Simulation summary

HSE06+D3 gives ordered BeBr1.5I0.25Cl0.25 [P1, triclinic] a theoretical density of 3.179 g cm⁻³, a mean nearest-neighbour distance of 2.160 Å, a unit-cell edge length a of 6.791 Å, a b of 6.829 Å, a lattice parameter c of 8.036 Å and a mean separation ⟨d⟩ between iodine and its 2 closest neighbors of 2.402 Å.

DFT (LDA) predicts that Hf3S2Se3Te [P3m1, trigonal] has an atomic volume of 23.0 A^3/atom.

DFT-PBEsol predicts that Br2ClCs3 [Cmcm, orthorhombic] has an aggregate compressional wave velocity V_P of 2.328 km s⁻¹, a v_t (polycrystal) of 1.214 km s⁻¹ and a Θ_D (elastic) of 114.2 K.

optB86b-vdW gives CMoNNb [R3m, rhombohedral] (at 5 GPa) an atomic volume of 10.7 A^3/atom.